N on O's site in amorphous InGaZnO4, mean over 3 sites with 1 In + 2 Ga + 1 Zn around the replaced O
functional: DFT-HSE06
remark: a learned potential made the glass; not checked against measurements, and a related check on crystals missed
trap level E_t − E_v (1+/1-): 1.55 eV